DFT results

Q: What does MN12-SX give for cubic Mn-Al compound MnAl (space group #221)?
A: The net spin moment is 1.7 μ_B/atom.

Q: What does r2SCAN meta-GGA give for tetragonal tin titanium oxide Sn2TiO4 (space group #135) (remark: doubtful: the cell is unstable against strain in DFT)?
A: The elastic stiffness c11 is 84.65 GPa, the elastic stiffness c12 is 84.52 GPa, the elastic stiffness c13 is 37.08 GPa, the elastic stiffness c33 is 188.0 GPa and the elastic stiffness c44 is 23.34 GPa.

Task: estimate the BEEF-vdW result for IrSn4 (space group P3121).
Answer: average DOS within approximately ±0.4 eV of the Fermi level 0.318 states/eV per atom

Q: What does r2SCAN meta-GGA give for orthorhombic strontium tin selenide SrSnSe2 (space group #26)?
A: The hole conductivity effective mass (directional harmonic mean) is 0.140 m_e, the G_VRH is 17.66 GPa, the polycrystalline Young's modulus (Hill) is 45.32 GPa, the ΔE relative to Cm is 2.78 meV atom⁻¹ and the ν_VRH is 0.283.

Task: estimate the HLE17 result for tetragonal mercury cadmium sulfide Hg2Cd5S7 (space group #119) (at the lattice parameters of Hg2Zn5S7).
Answer: calculated lowest direct band-gap energy E_dir 1.853 eV

Q: What does vdW-DF2 give for orthorhombic Fe-Pd-Ni compound Fe5PdNi6 (space group #65) (ε_[100] = -1.5%, uniaxial)?
A: The average DOS within approximately ±0.4 eV of the Fermi level is 0.966 states/eV per atom, the spin polarization near E_F is -31.85 % and the maximum site-projected spin moment is 2.598 μ_B.

Task: estimate the HSE06 hybrid DFT result for orthorhombic potassium barium bismuth oxide KBa2BiO5 (space group #71) (under biaxial strain of -1% in the (010) plane).
Answer: largest Bi–ligand distance in the first coordination shell 2.114 angstrom and ε_zz (z normal to the (010) plane) 0.801 %

Q: What does PBEsol+DMFT give for trigonal Nb-Mn compound Nb2Mn (space group #164)?
A: The largest paramagnetic-state d-shell local moment at long times is 0.327 μ_B, the maximum instantaneous local moment of a d shell is 2.049 μ_B and the quasiparticle mass renormalisation is 1.294.

Task: estimate the DFT-LDA result for tetragonal cadmium manganese silicide CdMnSi (space group #129) (at the lattice parameters of MgMnSi).
Answer: net spin moment 0.6 μ_B/atom

Task: estimate the r²SCAN+D3(BJ) result for rhombohedral tantalum sulfide TaS2 (space group #166) (ε_[11-20] = +2.4%, uniaxial).
Answer: unit-cell parameter c 35.72 angstrom, mass per unit volume 6.851 g/cm³, average nearest-neighbor distance ⟨d_NN⟩ 2.463 angstrom, shortest S–neighbor distance in the first coordination shell 2.463 angstrom, largest S–ligand distance in the first coordination shell 2.475 angstrom and avg. transverse strain ε_T -0.484 %
In the lab, unstrained TaS2 (6R, R-3m) shows a = 3.335, c = 35.85 Å. In the lab, unstrained TaS2 (hexagonal, P63/mmc) shows a density of 6.86 g/cm³.

Q: What does r2SCAN meta-GGA give for Al4SSe5 (space group C2/m)?
A: The Al-site bond length averaged over the 6 nearest neighbours is 2.553 angstrom.

Task: estimate the DFT-LDA result for K2CuCoH6 (space group P-3m1) (remark: doubtful).
Answer: hole conductivity effective mass (directional harmonic mean) 2.050 m_e

Q: What does PET-MAD-S 1.6+D3(BJ) (machine-learned potential) give for C10H10Br4N2Pt (space group C2/m)?
A: The formation energy per atom is -0.2 eV atom⁻¹.

Q: What does DFT-LDA give for tetragonal cesium hafnium antimonide CsHfSb (space group #129) (remark: doubtful: it includes the strain energy of another functional's geometry)?
A: The formation energy per atom is -0.3 eV atom⁻¹.

Task: estimate the DFT (PBEsol) result for Mn3As2O8 (space group P-1) (remark: not the ground state).
Answer: formation energy per atom -1.3 eV atom⁻¹
In experiments on Mn3As2O8 (phase not stated), the formation enthalpy is -2366.3 kJ/mol (single crystal, 298.15 K).

Task: estimate the PBEsol+DMFT result for triclinic vanadium molybdenum selenide V2MoSe6 (space group #2).
Answer: largest paramagnetic-state d-shell local moment at long times 0.487 μ_B, maximum instantaneous local moment of a d shell 1.895 μ_B and quasiparticle mass renormalisation 1.364